First-principles data

When the reaction H* + H* → H2(g) (recombinative desorption) at two neighbouring top atoms (C-H and C-H) on 4H-polytype SiC(000-1) covered by H (0.98 nm² simulation cell) is calculated with r2SCAN+rVV10, the R(H-H) in the transition-state geometry, new bond is 0.85 angstrom, the R(C-H) in the transition-state geometry, shorter of the two bonds broken is 1.85 angstrom, the transition-state interatomic distance of the C–H bond broken in the reaction, larger of two values is 1.86 angstrom and the lower limit of the transition-state imaginary frequency is 1118 cm^-1. When the reaction N-H* + SiH(NMe2)3 → N-Si(NMe2)3* + H2 (first ligand exchange) on β-Si3N4(0001), surface coverage 6.0 NH2 nm⁻² and 6.0 NH nm⁻² (1.50 nm² simulation cell) is calculated with r2SCAN+rVV10, the R(H-H) in the transition-state geometry, new bond is 1.06 angstrom, the transition-state interatomic distance of the Si–N bond made in the reaction is 1.88 angstrom, the d(N–H) at the TS (bond cleaved) is 1.26 angstrom, the d(Si–H) at the TS (bond cleaved) is 1.81 angstrom and the lower limit of the transition-state imaginary frequency is 1153 cm^-1. When the reaction N-H* + PH3 → N-PH2* + H2 on a-Si2N2O with NH2, OH and NH surface densities of 1.7, 3.4 and 3.4 nm⁻² (1.18 nm² periodic slab model) is calculated with r2SCAN+rVV10 (remark: one patch of a glass that a learned potential made; the slab has a lower form), the H-H separation at the saddle point (bond formed in the reaction) is 1.86 angstrom, the d_TS(P–N) of the bond formed in the reaction is 1.87 angstrom, the d_TS(N–H) of the bond cleaved in the reaction is 1.04 angstrom, the d_TS(P–H) of the bond cleaved in the reaction is 2.01 angstrom and the TS imaginary frequency (lower bound) is 238 cm^-1. When the reaction GeH3* + H* → GeH2* + H2(g) (elimination from an adsorbed fragment; the group's H leaves with the other site's H) at two bonded surface atoms (Si-GeH3 and Si-H) on Si(110) with H termination away from the reaction site (1.25 nm² simulation cell) is calculated with r2SCAN+rVV10, the R(H-H) in the transition-state geometry, new bond is 0.80 angstrom, the d(Ge–H) at the TS (bond cleaved) is 2.26 angstrom, the d(Si–H) at the TS (bond cleaved) is 2.32 angstrom and the lower limit of the transition-state imaginary frequency is 178 cm^-1. When the reaction PH2* + H* → PH* + H2(g) (elimination from an adsorbed fragment; the group's H leaves with the other site's H, and its P atom bonds to that site) at neighbouring atoms of two dimers in one row (Ge-PH2 and Ge-H) on otherwise H-passivated Si(001)-2×1 surface (2.36 nm² simulation cell) is calculated with r2SCAN+rVV10, the R(H-H) in the transition-state geometry, new bond is 0.76 angstrom, the transition-state interatomic distance of the P–Ge bond made in the reaction is 4.77 angstrom, the d(P–H) at the TS (bond cleaved) is 2.52 angstrom, the d(Ge–H) at the TS (bond cleaved) is 2.65 angstrom and the lower limit of the transition-state imaginary frequency is 168 cm^-1. We ran r2SCAN+rVV10 on the reaction O-AlMe(OiPr)* + H → O-Al(OiPr)(CH2)* + H2 (hydrogen abstraction by a radical; following O-H* + AlMe2(OiPr) → O-AlMe(OiPr)* + CH4; the grafted Al is bonded to one O and one OH of the surface) on α-cristobalite SiO2(101) with 4.9 single silanols per nm² (1.63 nm² cell) and found that its R(H-H) in the transition-state geometry, new bond is 0.95 angstrom, its d(C–H) at the TS (bond cleaved) is 1.34 angstrom and its lower limit of the transition-state imaginary frequency is 916 cm^-1. We ran r2SCAN+rVV10 on the reaction H* + H* → H2(g) (recombinative desorption) at the two atoms of one dimer (Si-H and Ge-H) on otherwise clean pseudomorphic Si0.75Ge0.25(001)-2×1 on Si (−1.0% in-plane strain) (2.36 nm² simulation cell) (remark: one random arrangement of the alloy; other bonds change too; the surface rearranged as it relaxed) and found that its R(H-H) in the transition-state geometry, new bond is 1.04 angstrom, its d(Si–H) at the TS (bond cleaved) is 1.63 angstrom, its d(Ge–H) at the TS (bond cleaved) is 2.08 angstrom and its lower limit of the transition-state imaginary frequency is 957 cm^-1. When the reaction H* + H* → H2(g) (recombinative desorption) at the two atoms of one dimer (Ge-H and Ge-H) on otherwise Cl-passivated Ge(001)-2×1 surface (2.56 nm² simulation cell) is calculated with r2SCAN+rVV10, the R(H-H) in the transition-state geometry, new bond is 0.97 angstrom, the R(Ge-H) in the transition-state geometry, shorter of the two bonds broken is 1.80 angstrom, the transition-state interatomic distance of the Ge–H bond broken in the reaction, larger of two values is 1.93 angstrom and the lower limit of the transition-state imaginary frequency is 999 cm^-1. When the reaction AsH2* + H* → AsH* + H2(g) (elimination from an adsorbed fragment; the group's H leaves with the other site's H) at a threefold atom at the trench's edge and the dimer atom that it bears (Ga-AsH2 and As-H) on otherwise pristine GaAs(001)-(2×4)β2 (2.55 nm² simulation cell) is calculated with r2SCAN+rVV10, the R(H-H) in the transition-state geometry, new bond is 0.79 angstrom, the R(As-H) in the transition-state geometry, shorter of the two bonds broken is 2.20 angstrom, the transition-state interatomic distance of the As–H bond broken in the reaction, larger of two values is 2.36 angstrom and the lower limit of the transition-state imaginary frequency is 344 cm^-1. We ran r2SCAN+rVV10 on the reaction H* + H* → H2(g) (recombinative desorption) at neighbouring atoms of two dimers in one row (Si-H and Si-H) on otherwise clean Si(001)-2×1, with one Sn atom as the first atom's partner in its dimer (2.36 nm² cell) and found that its R(H-H) in the transition-state geometry, new bond is 0.90 angstrom, its R(Si-H) in the transition-state geometry, shorter of the two bonds broken is 1.93 angstrom, its transition-state interatomic distance of the Si–H bond broken in the reaction, larger of two values is 2.02 angstrom and its lower limit of the transition-state imaginary frequency is 321 cm^-1. We ran r2SCAN+rVV10 on the reaction H2O(g) + H* → OH* + H2(g) (exchange with a surface group; the molecule's H atom bonds to the surface group's H atom, and the rest of the molecule stays on the surface) at a surface Ga atom on otherwise clean GaN(11-20) (1.14 nm² cell) and found that its H-H distance at the transition state (a bond that the reaction forms) is 0.98 Å, its TS bond length of the scissile O-H bond is 1.33 angstrom, its TS bond length of the scissile Ga-H bond is 1.85 angstrom and its lower limit of the transition-state imaginary vibrational frequency is 905 cm^-1. When the reaction NH2* + H* → NH* + H2(g) (elimination from an adsorbed fragment; the group's H leaves with the other site's H) at two neighbouring top atoms (Al-NH2 and Al-H) on otherwise hydrogen-covered AlN(0001) surface (θ_H = 0.75 ML, cell area 1.00 nm²) is calculated with r2SCAN+rVV10 (remark: the surface rearranged as it relaxed), the R(H-H) in the transition-state geometry, new bond is 0.87 angstrom, the d(N–H) at the TS (bond cleaved) is 1.66 angstrom, the d(Al–H) at the TS (bond cleaved) is 1.81 angstrom and the lower limit of the transition-state imaginary frequency is 653 cm^-1.